Simulation summary

Within GGA-PBEsol, GeLu2MgO6 (R3, rhombohedral) ((0001)-plane biaxial strain: -1.2%) (remark: without LO-TO splitting) is found to have a highest optical phonon frequency at Γ of 676 cm-1.

Al6As5P (P-4m2, tetragonal) was studied in GGA-PBEsol, where its low-frequency dielectric constant equals 11.4.